{"formula": "Mg2AsN3", "sg": "Cmc21", "case": "temperature: 300, grain: 40", "xc": "DFT-r2SCAN", "lattice thermal conductivity κ_L in the c direction at 300 K from the phonon BTE with the r2SCAN functional [W m⁻¹ K⁻¹]": 49.04}
{"formula": "Mg3ZnSe4", "sg": "Pmn2_1", "case": "temperature: 300", "xc": "r2SCAN+rVV10", "lattice thermal conductivity κ_L in the c direction at 300 K from the phonon BTE with the r2SCAN functional [W m⁻¹ K⁻¹]": 11.95}
{"formula": "HgGa4As4Se", "sg": "Imm2", "case": "temperature: 300", "xc": "r2SCAN+rVV10", "lattice thermal conductivity κ_L in the c direction at 300 K from the phonon BTE with the r2SCAN functional [W m⁻¹ K⁻¹]": 4.55}
{"formula": "BeGeSbP", "sg": "Cc", "case": "temperature: 300, grain: 2", "xc": "DFT-r2SCAN", "lattice thermal conductivity κ_L in the c direction at 300 K from the phonon BTE with the r2SCAN functional [W m⁻¹ K⁻¹]": 33.73}
{"formula": "Bi3ScS6", "sg": "P2_1/m", "case": "temperature: 300", "xc": "r2SCAN+rVV10", "lattice thermal conductivity κ_L in the c direction at 300 K from the phonon BTE with the r2SCAN functional [W m⁻¹ K⁻¹]": 1.11}
{"formula": "MgInAlS4", "sg": "P4_122", "case": "temperature: 300", "xc": "r2SCAN+rVV10", "lattice thermal conductivity κ_L in the c direction at 300 K from the phonon BTE with the r2SCAN functional [W m⁻¹ K⁻¹]": 6.57}
{"formula": "Y2ZrO5", "sg": "C2/m", "case": "temperature: 300", "xc": "DFT-r2SCAN", "lattice thermal conductivity κ_L in the c direction at 300 K from the phonon BTE with the r2SCAN functional [W m⁻¹ K⁻¹]": 2.79}
{"formula": "ScInS3", "sg": "I4_1/amd", "case": "temperature: 300, grain: 50", "xc": "DFT-r2SCAN", "lattice thermal conductivity κ_L in the c direction at 300 K from the phonon BTE with the r2SCAN functional [W m⁻¹ K⁻¹]": 3.25, "fraction of bulk lattice thermal conductivity retained at a grain size of 50 nm at 300 K (r2SCAN) [%]": 39.6}
{"formula": "Bi3InS6", "sg": "P2_1/m", "case": "temperature: 300", "xc": "DFT-r2SCAN", "lattice thermal conductivity κ_L in the c direction at 300 K from the phonon BTE with the r2SCAN functional [W m⁻¹ K⁻¹]": 0.48}
{"formula": "InGeSe", "sg": "R-3m", "xc": "r2SCAN+rVV10", "lattice thermal conductivity κ_L in the c direction at 300 K from the phonon BTE with the r2SCAN functional [W m⁻¹ K⁻¹]": 1.93, "cutoff MFP giving half of the total lattice thermal conductivity at 300 K by the BTE with the r2SCAN meta-GGA [nm]": 94.8, "4ph scattering rate Γ_4ph normalised by the total rate for heat-carrying modes at 300 K (BTE with r2SCAN force constants) [%]": 12.9}
{"formula": "Cu2ZnSiTe2Se2", "sg": "C2", "case": "temperature: 300", "xc": "DFT-r2SCAN", "lattice thermal conductivity κ_L in the c direction at 300 K from the phonon BTE with the r2SCAN functional [W m⁻¹ K⁻¹]": 3.64}
{"formula": "MgZn3Se4", "sg": "I-42m", "xc": "DFT-r2SCAN", "lattice thermal conductivity κ_L in the c direction at 300 K from the phonon BTE with the r2SCAN functional [W m⁻¹ K⁻¹]": 12.84}
{"formula": "Al8SiO14", "sg": "Cm", "case": "temperature: 300", "xc": "DFT-r2SCAN", "lattice thermal conductivity κ_L in the c direction at 300 K from the phonon BTE with the r2SCAN functional [W m⁻¹ K⁻¹]": 10.24}
{"formula": "LaSc3Se6", "sg": "P2_1/m", "xc": "DFT-r2SCAN", "lattice thermal conductivity κ_L in the c direction at 300 K from the phonon BTE with the r2SCAN functional [W m⁻¹ K⁻¹]": 1.85}
{"formula": "AgCd2GaS4", "sg": "Pmn2_1", "xc": "DFT-r2SCAN", "lattice thermal conductivity κ_L in the c direction at 300 K from the phonon BTE with the r2SCAN functional [W m⁻¹ K⁻¹]": 2.06}
{"formula": "AgMg2InSe4", "sg": "Pmn2_1", "case": "temperature: 300", "xc": "DFT-r2SCAN", "lattice thermal conductivity κ_L in the c direction at 300 K from the phonon BTE with the r2SCAN functional [W m⁻¹ K⁻¹]": 2.15}
{"formula": "CaSc2Te4", "sg": "C2/m", "case": "temperature: 300", "xc": "DFT-r2SCAN", "lattice thermal conductivity κ_L in the c direction at 300 K from the phonon BTE with the r2SCAN functional [W m⁻¹ K⁻¹]": 2.93}
{"formula": "Ag2MgGeS4", "sg": "Pc", "case": "temperature: 300", "xc": "DFT-r2SCAN", "lattice thermal conductivity κ_L in the c direction at 300 K from the phonon BTE with the r2SCAN functional [W m⁻¹ K⁻¹]": 0.65}
{"formula": "Sr4CaO5", "sg": "R-3m", "case": "temperature: 300", "xc": "DFT-r2SCAN", "lattice thermal conductivity κ_L in the c direction at 300 K from the phonon BTE with the r2SCAN functional [W m⁻¹ K⁻¹]": 6.80}
{"formula": "Mg2Ge3O8", "sg": "P63mc", "case": "temperature: 300", "xc": "DFT-r2SCAN", "lattice thermal conductivity κ_L in the c direction at 300 K from the phonon BTE with the r2SCAN functional [W m⁻¹ K⁻¹]": 9.42}
{"formula": "Zn5Se4S", "sg": "I-4", "case": "temperature: 300", "xc": "DFT-r2SCAN", "lattice thermal conductivity κ_L in the c direction at 300 K from the phonon BTE with the r2SCAN functional [W m⁻¹ K⁻¹]": 15.32}
{"formula": "LiTaTeO6", "sg": "P-31c", "case": "temperature: 300", "xc": "DFT-r2SCAN", "lattice thermal conductivity κ_L in the c direction at 300 K from the phonon BTE with the r2SCAN functional [W m⁻¹ K⁻¹]": 17.64}
{"formula": "ZnGeAsP", "sg": "Cc", "case": "temperature: 300", "xc": "DFT-r2SCAN", "lattice thermal conductivity κ_L in the c direction at 300 K from the phonon BTE with the r2SCAN functional [W m⁻¹ K⁻¹]": 23.44}
{"formula": "MgAl2GeN4", "sg": "Pmn2_1", "case": "temperature: 300", "xc": "DFT-r2SCAN", "lattice thermal conductivity κ_L in the c direction at 300 K from the phonon BTE with the r2SCAN functional [W m⁻¹ K⁻¹]": 92.45}